TaF<sub>5</sub>(ads) → TaF<sub>4</sub>(ads) + F(ads) on TaSi<sub>2</sub>(10-12) (Si termination, Ta precoverage 17.7 nm⁻²), lateral cell area: 1.53 nm²; harmonic transition-state theory on RPBE//rev-vdW-DF2 (remark: an adsorbed state may be short-lived; the layer has a lower arrangement that the search missed; the surface itself rearranges; a lower path, on which other bonds change too, may exist; may be too fast, as any rise to the separated fragments isn't counted); log10 of the forward rate constant in s⁻¹ (200 °C) 1.6; log10 of the forward rate constant in s⁻¹ (300 °C) 3.5; log10 of the forward rate constant in s⁻¹ (400 °C) 4.9
splitting of chemisorbed AlH(CH<sub>3</sub>)<sub>2</sub> into adsorbed Al(CH<sub>3</sub>)<sub>2</sub> and a hydrogen adatom on Al-terminated NiAl(100); harmonic transition-state theory on rev-vdW-DF2 (remark: this method missed its lab check on barriers); log10 of the forward rate constant in s⁻¹ (200 °C) 9.4; log10 of the forward rate constant in s⁻¹ (300 °C) 10.1; log10 of the forward rate constant in s⁻¹ (400 °C) 10.6; log10 of the backward rate constant in s⁻¹ (300 °C, per site at unit coverages) 8.7; log10 of the reaction probability per collision from the gas (300 °C) 0.0
the reaction HCOOH* → HCOO* + H* on Ru(0001) precovered with 1.3 dmpd per nm², 1.59 nm² cell, dmpd: 2,4-dimethylpentadienyl; harmonic transition-state theory on optB88-vdW//rev-vdW-DF2 (remark: the same calculation in rev-vdW-DF2 missed its lab check on clean surfaces' barriers); log10 of the forward rate constant in s⁻¹ (200 °C) 12.6; log10 of the forward rate constant in s⁻¹ (300 °C) 12.7; log10 of the forward rate constant in s⁻¹ (400 °C) 12.8; log10 of the backward rate constant in s⁻¹ (300 °C, per site at unit coverages) 3.1
the reaction Al(N(CH3)2)(Cp)* → Al(N(CH3)2)* + (Cp)* on Al/Ru-terminated RuAl(110); harmonic transition-state theory on optB88-vdW//rev-vdW-DF2 (remark: the same calculation in rev-vdW-DF2 missed its lab check on barriers; an adsorbate's ring lies on the surface, and has nearly left its metal); log10 of the forward rate constant in s⁻¹ (200 °C) 10.8; log10 of the forward rate constant in s⁻¹ (300 °C) 11.6; log10 of the forward rate constant in s⁻¹ (400 °C) 12.1
splitting of chemisorbed AlHF<sub>2</sub> into adsorbed AlHF and a fluorine adatom on Al-terminated Ni<sub>2</sub>Al<sub>3</sub>(10-11); harmonic transition-state theory on RPBE//rev-vdW-DF2; log10 of the forward rate constant in s⁻¹ (200 °C) 8.2; log10 of the forward rate constant in s⁻¹ (300 °C) 9.1; log10 of the forward rate constant in s⁻¹ (400 °C) 9.8; log10 of the backward rate constant in s⁻¹ (300 °C, per site at unit coverages) 8.5; log10 of the reaction probability per collision from the gas (300 °C) 0.0
SiH<sub>3</sub>SiHSiH<sub>3</sub>–H bond-breaking step Si<sub>3</sub>H<sub>8</sub>* → SiH<sub>3</sub>SiHSiH<sub>3</sub>* + H* on Si-terminated CoSi<sub>2</sub>(111) with 1.3 iPr-amd nm⁻² preadsorbed, 1.49 nm² cell, iPr-amd: N,N'-diisopropylacetamidinate; harmonic transition-state theory on optB88-vdW//rev-vdW-DF2 (remark: the same calculation in rev-vdW-DF2 missed its lab check on clean surfaces' barriers); log10 of the forward rate constant in s⁻¹ (200 °C) 4.2; log10 of the forward rate constant in s⁻¹ (300 °C) 5.5; log10 of the forward rate constant in s⁻¹ (400 °C) 6.4; log10 of the reaction probability per collision from the gas (300 °C, if the layer doesn't block it) -6.5
reaction ScI3* + Si* → ScI2* + SiI* on Sc/Si-terminated ScSi(010) (axes c < a < b); harmonic transition-state theory on RPBE//rev-vdW-DF2 (remark: no saddle, and the path may rise further); log10 of the forward rate constant in s⁻¹ (200 °C, per site at unit coverages) -7.0; log10 of the forward rate constant in s⁻¹ (300 °C, per site at unit coverages) -3.6; log10 of the forward rate constant in s⁻¹ (400 °C, per site at unit coverages) -1.3; log10 of the backward rate constant in s⁻¹ (300 °C, per site at unit coverages) 8.5
scission of surface-bound Hf(HCl)NCl<sub>3</sub> into surface-bound HfNCl<sub>3</sub> and HCl on the Hf/N termination of HfN(100); harmonic transition-state theory on rev-vdW-DF2 (remark: this method missed its lab check on barriers; freeing the products takes more than this barrier; only an estimate, as no saddle converged; a reactant or product has no intact minimum); log10 of the forward rate constant in s⁻¹ (200 °C) 9.3; log10 of the forward rate constant in s⁻¹ (300 °C) 9.8; log10 of the forward rate constant in s⁻¹ (400 °C) 10.2
reaction TiCp2* → Ti(Cp)* + (Cp)* on Si/Ti-terminated Ti5Si3(0001); harmonic transition-state theory on RPBE//rev-vdW-DF2 (remark: the program warned about an electronic state); log10 of the forward rate constant in s⁻¹ (200 °C) 8.6; log10 of the forward rate constant in s⁻¹ (300 °C) 9.4; log10 of the forward rate constant in s⁻¹ (400 °C) 10.0; log10 of the backward rate constant in s⁻¹ (300 °C, per site at unit coverages) 2.5
RhCl(CO)* dissociating into RhCl* and CO* on Si-terminated RhSi (MnP type) (011) (indexed with b < a < c) precovered with 15.2 Si per square nanometre, lateral cell area: 1.58 nm²; harmonic transition-state theory on rev-vdW-DF2 (remark: this method missed its lab check on clean surfaces' barriers; an adsorbed state may be short-lived; the barrier may be too high, as the path starts above the reactants' lowest state); log10 of the forward rate constant in s⁻¹ (200 °C) 2.1; log10 of the forward rate constant in s⁻¹ (300 °C) 4.0; log10 of the forward rate constant in s⁻¹ (400 °C) 5.4
the reaction CH3CH2I* → CH2CH2I* + H* on Rh(111) precovered with 2.5 Me-amd per nm², 1.57 nm² cell, Me-amd: N,N'-dimethylacetamidinate; harmonic transition-state theory on r²SCAN+rVV10//rev-vdW-DF2 (remark: the same calculation in rev-vdW-DF2 missed its lab check on clean surfaces' barriers; the slab's lower magnetic state isn't used; may be too fast, as any rise to the separated fragments isn't counted; a reactant or product has no intact minimum); log10 of the forward rate constant in s⁻¹ (200 °C) 3.2; log10 of the forward rate constant in s⁻¹ (300 °C) 4.8; log10 of the forward rate constant in s⁻¹ (400 °C) 6.0; log10 of the reaction probability per collision from the gas (300 °C, if the layer doesn't block it) -0.8
dissociation of adsorbed CH<sub>3</sub>OH into adsorbed CH<sub>3</sub>O and H on PF<sub>3</sub>-precovered Ir(111) (2.9 PF<sub>3</sub> per nm²), lateral cell area: 1.03 nm²; harmonic transition-state theory on RPBE//rev-vdW-DF2; log10 of the forward rate constant in s⁻¹ (200 °C) 2.6; log10 of the forward rate constant in s⁻¹ (300 °C) 4.3; log10 of the forward rate constant in s⁻¹ (400 °C) 5.5; log10 of the backward rate constant in s⁻¹ (300 °C, per site at unit coverages) 7.3
dissociation of adsorbed cyclo[C(CH<sub>3</sub>)(SiH<sub>3</sub>)CHCHCHCH] into adsorbed cyclo[C(CH<sub>3</sub>)(SiH<sub>2</sub>)CHCHCHCH] and adsorbed H on the Si-terminated (210) surface of HfSi (cell axes ordered b < c < a); harmonic transition-state theory on RPBE//rev-vdW-DF2; log10 of the forward rate constant in s⁻¹ (200 °C) 8.4; log10 of the forward rate constant in s⁻¹ (300 °C) 9.1; log10 of the forward rate constant in s⁻¹ (400 °C) 9.6; log10 of the backward rate constant in s⁻¹ (300 °C, per site at unit coverages) 12.6; log10 of the reaction probability per collision from the gas (300 °C) -4.8
formation of cyclo[CCHCHCHCH]* and O* from cyclo[CCHCH(O)CHCH]* on the Pt(111) facet; harmonic transition-state theory on optB88-vdW//rev-vdW-DF2 (remark: the same calculation in rev-vdW-DF2 missed its lab check on barriers); log10 of the forward rate constant in s⁻¹ (200 °C) 4.5; log10 of the forward rate constant in s⁻¹ (300 °C) 6.1; log10 of the forward rate constant in s⁻¹ (400 °C) 7.3; log10 of the backward rate constant in s⁻¹ (300 °C, per site at unit coverages) 4.9
the reaction HCOOH* → HCO* + OH* on Mo(321) precovered with 1.2 C6H6 per nm², 1.67 nm² cell; harmonic transition-state theory on optB88-vdW//rev-vdW-DF2 (remark: the same calculation in rev-vdW-DF2 missed its lab check on clean surfaces' barriers); log10 of the forward rate constant in s⁻¹ (200 °C) 11.3; log10 of the forward rate constant in s⁻¹ (300 °C) 11.6; log10 of the forward rate constant in s⁻¹ (400 °C) 11.8; log10 of the backward rate constant in s⁻¹ (300 °C, per site at unit coverages) -4.1
reaction Cu(CH3C(O)CHC(CH2)O)(acac)* → Cu(acac)* + CH3C(O)CHC(CH2)O* on Al/Cu-terminated η2-CuAl(001) (axes b < c < a), acac: acetylacetonate; harmonic transition-state theory on r²SCAN+rVV10//rev-vdW-DF2 (remark: the same calculation in rev-vdW-DF2 missed its lab check on barriers); log10 of the forward rate constant in s⁻¹ (200 °C) -1.7; log10 of the forward rate constant in s⁻¹ (300 °C) 1.0; log10 of the forward rate constant in s⁻¹ (400 °C) 2.8; log10 of the backward rate constant in s⁻¹ (300 °C, per site at unit coverages) -3.2